First-principles data

a-SiO2 with a surface OH coverage of 4.1 per nm², reaction O-H* + HfCl4 → O-HfCl3* + HCl at a full inhibitor layer of HCOOH (bound by HCOOH + OH* → CHO2* + H2O; 4.1 per nm²), less one molecule per cell,, cell footprint 1.45 nm², gas pressure set to 10 Pa | transition-state theory on rev-vdW-DF2//r2SCAN+rVV10 (remark: not checked against measurements; one patch of a glass that a learned potential made; the slab has a lower form; with estimated vibrations) | log10 of the net rate per site in s⁻¹ at 150 °C, for this reaction in the absence of competing ones: 2.9 | log10 of the net rate per site in s⁻¹ at 250 °C, for this reaction in the absence of competing ones: 2.2 | log10 of the net rate per site in s⁻¹ at 350 °C, for this reaction in the absence of competing ones: 1.7